Formula  Space group  Case  Method  Remark  Result
O-covered Ir(111) (0.25 ML, fcc sites, 2×2)  -  Si atom (bonded to 2 H and 2 I, and to O of the surface) of intact adsorbed SiH2I2, coverage 0.98 per nm²  RPBE ΔSCF on r2SCAN+rVV10 geometries  not checked against measurements; at best metastable, as a reacted form is lower  ΔBE(Si 2p3/2) vs. Si bonded to 2 H and 2 I in SiH₂I₂(g) after adding Φ of the adsorbate-free surface -1.82 eV
a-Si₃N₄  -  one Ar atom, at one cell's lowest site, centred 2.28 Å from the nearest atom of the undisturbed glass, closest contact Ar to N 2.54 Å  r2SCAN+rVV10  not checked against measurements; a learned potential made the glass  ΔE_sol (free gas → dissolved state, negative if exothermic) 2.37 eV; solution-energy zero-point correction ΔE_ZPE 0.04 eV
substitutional nitrogen impurity (N_O) in low-density (4.75 g cm⁻³) amorphous InGaZnO₄  -  at an O site originally bonded to Ga at 1.86 Å, Ga at 1.89 Å, In at 2.23 Å  HISS  a learned potential made the glass; not checked against measurements, and a related check on crystals missed; a single hole may be bound too weakly; one site in one model; includes a lasting rearrangement of the glass  U_eff -0.31 eV
bare W(110) slab  -  reaction HfCp(NMe2)3 → Hf(C5H5)(NMe2)2* + NMe2* (HfCp(NMe2)3 = (cyclopentadienyl)tris(dimethylamido)hafnium) at a full inhibitor layer of pyrrole (bound by pyrrole → C4H4N* + ½ H2; 4.7 per nm²), 1.48 nm² cell, gas at 10 Pa  transition-state theory on r2SCAN+rVV10  not checked against measurements; a structure isn't fully relaxed; from a constrained structure, not a true saddle; with estimated vibrations  log10 of the pre-exponential factor for the reaction from the adsorbed state in s⁻¹ at 250 °C 8.2; log10 k_fwd (k_fwd in s⁻¹, adsorbed reactant) at 250 °C -43.9
diamond cubic silicon  -  Mo at a substitutional site (Mo(Si)), charge 0, spin 1, about Td symmetry, nucleus: Si with 4 Si at 2.35 to 2.36 Å, 3.89 Å from the atom with the most spin, mean of 12 alike  DD-PBE0 on HSE06 geometries  -  net unpaired spin inside the atomic Voronoi polyhedron 0.015 electrons
substitutional N at the Ru site 2.1 Å below the Al/Ru-terminated RuAl(110) surface  -  N relaxes off the site  rev-vdW-DF2  -  signed vertical distance of N above the clean slab's top atoms -0.82 Å; off-centre displacement of the nitrogen atom 2.33 Å; N–Al nearest-neighbour distance 1.90 Å; N–Ru nearest-neighbour distance 1.98 Å; q_Bader(N) -1.57 e; largest atomic displacement in the host lattice 0.57 Å
aqueous InCl₂(H₂O)-AsH₂ + H₃PO₄ reaction (In–As cleavage, InAs cluster model)  -  3 further explicit waters, etchant at 1 mol/L, a path on which the metal first binds the new group  r2SCAN-D4/SMD//B3LYP-D4  this method missed its lab check; the metal has fewer neighbors than in many solids, so may react far more easily than its film; the metal may hold too few waters; ωB97M-V's barriers on metals are below measured ones  Δ‡G at 25 °C (greatest increase from the reactants or any preceding local minimum) 56.1 kJ mol⁻¹; log10(k_Eyring/s⁻¹) per bond at 25 °C with 1 mol/L etchant 3.0
a-SiBCN containing 8 at.% H (Si₂₈B₂₄N₅₄C₈H₁₀ cell)  -  reaction B-N + H2 → B-H + H-N of one molecule with one B-N bond, at one 1.46 Å bond picked as typical, with the attacked B bonded to 2 N and 1 C, and the leaving N to 2 B and 1 Si at angles of 113° and 137° to the bond, in the product  r2SCAN+rVV10  the glass is a bond-switching model  Bader atomic charge Q of the attacked boron centre 2.01 e; QTAIM charge of the leaving N atom -1.94 e; atoms-in-molecules (AIM) net charge of the molecule's attacking hydrogen -0.64 e; partial charge (Bader) on the transferred H 0.43 e
a-HfO₂ with 6.7 F/nm²  -  ligand transfer F* + TiCl4 → Cl* + TiFCl3, which hands Cl to a top Hf atom (originally bonded to 5 F and 1 O), 1.19 nm² cell  transition-state theory on rev-vdW-DF2//r2SCAN+rVV10  r2SCAN+rVV10 missed its lab check on barriers; a higher saddle may lie on the way; a lower path may exist; much of the barrier may be the way back from a partly reacted state; one patch of a glass that a learned potential made; the barrier may be largely the molecule's release from another site; the products lie above the transition state; the surface is metastable, as it has a lower form; this method's largest rise lies between other states  log10 of the rate of passing over the activation barrier in s⁻¹ per available site, gas reactant at 1 Torr, 150 °C 2.7; log10 of the rate of passing over the activation barrier in s⁻¹ per available site, gas reactant at 1 Torr, 250 °C 2.4; log10 of the rate of passing over the activation barrier in s⁻¹ per available site, gas reactant at 1 Torr, 350 °C 2.2
gaseous Ag(PH3)  -  name: (phosphine)silver  ωB97M-V//ωB97X-D3(BJ)  -  Ag 5s character of the excess-electron orbital in the fragmented anion 98 %; root-mean-square radius of the orbital occupied by the excess electron in the dissociated anion 2.4 Å
amorphous SiO2  -  one HF molecule, at one cell's bottleneck, in a ring of 7 Si and 7 O atoms, centred 2.22 Å from the nearest atom of the undisturbed glass, closest contact H to O 1.51 Å, at the transition state  r2SCAN+rVV10  a learned potential made the glass; one of the path's saddles is unconfirmed, so the barrier may be too low  highest harmonic normal-mode frequency of the gas species with the glass network fixed 3450 cm^-1; 2nd highest guest harmonic frequency in the frozen-host approximation 840 cm^-1; harmonic vibrational frequency of the guest's 3rd highest mode with the glass atoms frozen 680 cm^-1; 4th largest harmonic wavenumber of the guest species with the host immobilized 300 cm^-1; 5th largest harmonic wavenumber of the guest species with the host immobilized 180 cm^-1
O vacancy near the interface of amorphous Al₂O₃ on bixbyite In₂O₃(001)  -  2.5 Å into the bixbyite In2O3 from interface 2, total charge +1, reaction: H in the O vacancy → the vacancy + H on a nearby anion  r²SCAN  one path at one site in one model; the products have a lower arrangement; only H's modes are counted; not checked against measurements  zero-point energy correction to the forward activation energy, with hydrogen -0.045 eV; zero-point energy of the transition state minus that of the reactant state, with deuterium -0.032 eV; ΔE_ZPE,rev (H) -0.194 eV; zero-point energy correction to the reverse barrier for deuterium -0.137 eV; zero-point energy correction to the reaction energy, with hydrogen 0.149 eV; ZPE correction to ΔE_rxn with D in place of H 0.105 eV
cubic rhodium (Rh)  Fm-3m, #225  diffusion of interstitial O  RPBE on rescaled r2SCAN geometries  the same calculation in r2SCAN missed its lab check on diffusivities  activation barrier for 3D migration neglecting zero-point vibrational energy 1.37 eV; 3D diffusion barrier with r2SCAN zero-point correction 1.33 eV
CH₃C(O)₂CHC(C)O on Ru(10-11)  -  -  rev-vdW-DF2  this method missed its lab check  reaction energy to form it from the gases CH₄, H₂O and H₂ 4.32 eV
bare W(110) against amorphous Si₃N₄ having 4.3 NH₂ and 4.3 NH sites per nm²  -  initial uptake of tetrakis(dimethylamido)hafnium after the inhibitor 1,3-dimethylimidazol-2-ylidene (100 Pa; a full layer wherever it stays), precursor at 10 Pa  transition-state theory on r2SCAN+rVV10 (no better than guessing on published processes)  this method missed its lab check on sticking probabilities; first steps on ideal surfaces, not a film's selectivity; one patch of a glass that a learned potential made; the slab has a lower form; this approach missed its lab check on selectivity; uptake on W(110) is rough  log10(R_W(110)/R_Si₃N₄) for uptake at 150 °C -19.3; log10(R_W(110)/R_Si₃N₄) for uptake at 250 °C -16.0; log10(R_W(110)/R_Si₃N₄) for uptake at 350 °C -13.5
beta1-trinickel silicide  -  r2SCAN structure  r2SCAN + Boltzmann transport with a constant mean free path  this method missed its lab check; the mean Hall coefficient's sign depends on the scattering that is assumed; the bands' parts of the mean Hall coefficient nearly cancel, so unequal scattering could change even its sign  initial slope dρ_H/dB of the ordinary Hall resistivity at 295 K (negative if electron-like) 1.05 ×10⁻¹⁰ m³/C
clean (100)-oriented TiN surface  -  O atom (bonded to H and C; donating an H bond to N) of intact adsorbed acetic acid, coverage 0.86 per nm²  r2SCAN on r2SCAN+rVV10 geometries  the hole is probably overscreened in this small cell  Bader charge of O with the core hole (hole charge included) -0.77 e; extra electrons in the adsorbate's Bader volumes with the core hole relative to the ground state (overestimate of charge transfer) 0.70
short-circuited metal-insulator-metal stack (metal: Pt(001), insulator: wurtzite Al₀.₆₇Sc₀.₃₃N(0001))  -  8 cation planes thick, ordered alloy with zigzag chains of the rarer cation, fcc Pt strained to fit the film, abrupt single-domain model  r2SCAN+rVV10  not checked against measurements; the electrode is strained by up to 5.8%  out-of-plane polarization at the film center normalized to the bulk value 99 %
the gas-phase reaction Co(MeCp)(cod) + NH3 → Co(NH2)(cod) + MeCpH  -  cod: 1,5-cyclooctadiene  CCSD(T)//PBE0-D3(BJ)  not checked against measurements; a ground state's spin is unsure  enthalpy of reaction at 298 K 237.0 kJ mol⁻¹
MoO(OH)N adsorbed on the Mo/N-terminated (001) surface of β-Mo₂N  -  -  RPBE//rev-vdW-DF2  the same calculation in rev-vdW-DF2 missed its lab check  formation energy referenced to solid Mo and gas-phase NH₃, H₂O and H₂ -1.10 eV
aqueous reaction HF + H8N4Si2 (SMILES N[Si]1(N)N[SiH2]N1) → SiF(NH2)2(NHSiH2NH2)  -  undissociated molecules at 1 mol/L in pure water, no explicit solvent  LC-ωPBE-D3(BJ)/SMD//B3LYP-D4  checked against only a few measurements; the continuum hydrates HF too weakly  ΔrG(25 °C) -127.0 kJ mol⁻¹
gas-phase reaction Si5H12 + NH3 → Si(SiH3)3(NH2) + SiH4  -  -  CCSD(T)//PBE0-D3(BJ)  not checked against measurements  enthalpy of reaction at 298 K -12.2 kJ mol⁻¹
zinc–lutetium neutral-atom pair in isolation  -  lowest electronic state found, classical scattering by the repulsive part of the potential, by centre-of-mass energy  scalar-relativistic PBE0  not checked against measurements  momentum transfer cross-section σmt at a collision energy of 100 eV 4.32 Å²; momentum transfer cross-section σmt at a collision energy of 300 eV 2.75 Å²; momentum transfer cross-section σmt at a collision energy of 1000 eV 1.58 Å²; momentum transfer cross-section σmt at a collision energy of 3000 eV 0.890 Å²
bare TiN(100) versus amorphous SiO2 with 4.1 OH per nm²  -  initial uptake of RuO4 after the inhibitor N,N-dimethylaniline (100 Pa; a full layer wherever it stays), precursor at 10 Pa  transition-state theory on r2SCAN+rVV10 (no better than guessing on published processes)  this method missed its lab check on sticking probabilities; first steps on ideal surfaces, not a film's selectivity; one patch of a glass that a learned potential made; the limits are for a further step that takes 1 s or no time; the slab has a lower form; this approach missed its lab check on selectivity  lower limit of log10 of the uptake rate on TiN(100) over that on SiO₂ at 150 °C 11.3; lower limit of log10 of the uptake rate on TiN(100) over that on SiO₂ at 250 °C 10.0; lower limit of log10 of the uptake rate on TiN(100) over that on SiO₂ at 350 °C 9.1; upper estimate of the log10 relative uptake rate, TiN (100) versus SiO₂, at 150 °C 23.4; upper estimate of the log10 relative uptake rate, TiN (100) versus SiO₂, at 250 °C 22.0; upper estimate of the log10 relative uptake rate, TiN (100) versus SiO₂, at 350 °C 21.1